Calculated properties

crystal & space group & case & theory & remark & result \\
\hline
rock-salt CrN (0 0 1) & Fm-3m & film thickness 4.1 Å & LDA & not the ground state; doubtful & electronic DOS in a window of about ±0.2 eV centered on the Fermi energy 0.906 states/eV per atom; maximum local spin moment 0.000 Bohr magnetons \\
NbWMo & - & thin (110)-oriented layer, ~8 Å slab cut parallel to the {10-10} planes of the hexagonal parent structure & r2SCAN & - & electronic DOS in a window of about ±0.2 eV centered on the Fermi energy 0.813 states/eV per atom \\
MoPt$_{3}$ (1 1 0) & Pmmm & film thickness 4.5 Å & HSE06 & - & electronic DOS in a window of about ±0.2 eV centered on the Fermi energy 0.558 states/eV per atom \\
MgHfBi (1 0 0) & P4/nmm & film thickness 4.3 Å & HISS+SOC & - & electronic DOS in a window of about ±0.2 eV centered on the Fermi energy 0.776 states/eV per atom \\
ZrRhCuSi$_{2}$ & I-4m2 & - & BLYP & - & electronic DOS in a window of about ±0.2 eV centered on the Fermi energy 0.504 states/eV per atom \\
NaAlSi (1 0 0) & P4/nmm & film thickness 6.2 Å & r2SCAN+D3(BJ) & - & electronic DOS in a window of about ±0.2 eV centered on the Fermi energy 0.293 states/eV per atom \\
Zr3Sn & - & (001) film, about 10 Å thick, with Pb for the outermost Sn & HSE06 & - & electronic DOS in a window of about ±0.2 eV centered on the Fermi energy 0.840 states/eV per atom \\
HfRhNiSn (1 1 0) & F-43m & film thickness 4.5 Å & r2SCAN+rVV10 & - & electronic DOS in a window of about ±0.2 eV centered on the Fermi energy 0.866 states/eV per atom \\
BaPdGe$_{2}$ (11-20) & R-3m & film thickness 12.8 Å & r2SCAN & - & electronic DOS in a window of about ±0.2 eV centered on the Fermi energy 0.426 states/eV per atom \\
WSnS$_{3}$Se (1 1 0) & Imm2 & film thickness 15.3 Å & PBEsol & - & electronic DOS in a window of about ±0.2 eV centered on the Fermi energy 0.394 states/eV per atom \\
La$_{2}$Au$_{4}$Ag$_{3}$ (0 0 1) & Fmmm & film thickness 7.2 Å & r2SCAN+SOC & doubtful & electronic DOS in a window of about ±0.2 eV centered on the Fermi energy 0.473 states/eV per atom \\
Ba$_{5}$As$_{2}$ (0 0 1) & C2/c & film thickness 4.3 Å & PBEsol & - & electronic DOS in a window of about ±0.2 eV centered on the Fermi energy 1.217 states/eV per atom \\
WCo3Al2 & P4/mmm & (101) surface, 5.3 Å film & PBEsol & - & electronic DOS in a window of about ±0.2 eV centered on the Fermi energy 0.919 states/eV per atom \\
ZrMoN & P4/nmm & (101) surface, 11.8 Å film & HSE06 & - & electronic DOS in a window of about ±0.2 eV centered on the Fermi energy 0.434 states/eV per atom \\
CaMnFeGe$_{2}$ (1 0 0) & I-4m2 & film thickness 5.8 Å & HSE06 & - & electronic DOS in a window of about ±0.2 eV centered on the Fermi energy 0.361 states/eV per atom; spin polarization around the Fermi energy -10.10 %; maximum local spin moment 3.767 Bohr magnetons \\
CaPd$_{4}$In$_{2}$ (1 0 0) & P4$_{2}$/mnm & film thickness 11.7 Å & HSE06 & - & electronic DOS in a window of about ±0.2 eV centered on the Fermi energy 0.322 states/eV per atom \\